When rock-salt ZrN (Fm-3m) is calculated with DFT (r2SCAN), the interband part of Im ε(ω) at a photon energy of 0.5 eV is 1.3, the interband part of Im ε(ω) at a photon energy of 0.75 eV is 0.62, the interband part of Im ε(ω) at a photon energy of 1 eV is 0.41, the interband part of Im ε(ω) at a photon energy of 1.25 eV is 0.30, the interband part of Im ε(ω) at a photon energy of 1.5 eV is 0.23 and the interband part of Im ε(ω) at a photon energy of 2 eV is 0.31.
When Pt2RhAl (Fmmm) is calculated with DFT (r2SCAN), the interband part of Im ε(ω) at a photon energy of 3 eV is 16 and the interband part of Im ε(ω) at a photon energy of 5 eV is 6.1.